Q: What does GGA-PBEsol give for trigonal ordered Mg0.5Hg0.25Zn0.25S (P3m1, #156) (at 2 GPa)?
A: The volume is 21.7 Å³/atom.